Mo$_6$Ni$_7$ (R$\bar{3}$m, rhombohedral) by DFT (r2SCAN) (remark: the magnetic order is undecided) → magnetic moment per atom 0.26 μ_B/atom
AgGe$_3$Te$_4$ (Pm, monoclinic), (10$\bar{1}$) surface plane by the study of adsorption in HSE06+D4 (starting from r²SCAN+rVV10's structures) (remark: on one of two sides that nearly tie) → ΔE$_{ads}$(CO) at the HSE06-D4 level -0.11 eV
Y2NICl2 (C2/m) by r²SCAN+rVV10 → magnetic moment per atom 0.00 μ_B/atom
Ca3AuN (calcium gold nitride) (Pnma), (010) face by DFT (r2SCAN) → surface energy σ 0.70 J m⁻²
NaAg$_7$Ta$_4$Nb$_4$O$_{24}$ (I4mm, tetragonal), (100) surface plane by DFT (r2SCAN) (remark: may be polar) → surface energy σ 1.14 J m⁻²
Fe3PtN (Pm-3m), (310) surface by DFT (r2SCAN) → surface energy σ 1.91 J m⁻²
PtGe$_4$ (Ccce, orthorhombic), (010) surface plane by DFT (r2SCAN) (remark: on (010), C next to Ge, H to Ge and Pt) → dissociation barrier of adsorbed CH$_4$ (r2SCAN) 1.75 eV, kinetic barrier to dissociative adsorption of CH$_4$ gas with the r2SCAN meta-GGA 1.623 eV, transition-state energy E$_{TS}$ for dissociative adsorption of CH$_4$ (r²SCAN) 1.62 eV
AgPSe (Pnma, orthorhombic), (100) surface plane by DFT (r2SCAN) → surface energy σ 0.22 J m⁻²
Ce$_3$Zr$_5$O$_{16}$ (C222, orthorhombic) by hybrid DFT (HSE06) → theoretical direct band gap 3.55 eV
Sc7In8AlSe16 (C2/m) by HSEsol → magnetic moment per atom 0.00 μ_B/atom
Zr$_3$Si (P4$_2$/n, tetragonal), (101) surface plane by DFT (PBEsol) → work function Φ 3.62 eV
K2NiF4-type Ca$_2$GeO$_4$, (112) surface plane by r²SCAN+rVV10 → surface energy σ 1.45 J m⁻²
FeGa (P4/mmm, tetragonal) by DFT (r2SCAN) → compression modulus 142 GPa
Hf$_6$CN$_2$ (C2/m, monoclinic), (10$\bar{1}$) surface plane by DFT (r2SCAN) → surface energy σ 1.92 J m⁻²
NiPtGe$_2$ (P2$_1$/m, monoclinic), (11$\bar{1}$) surface plane by DFT (r2SCAN) → r2SCAN E$_{ads}$(H$_2$O, molecular) -0.53 eV
2H-LaBr$_2$ (P6$_3$/mmc, hexagonal) by r²SCAN+rVV10 → ΔH$_f$ -2.06 eV/atom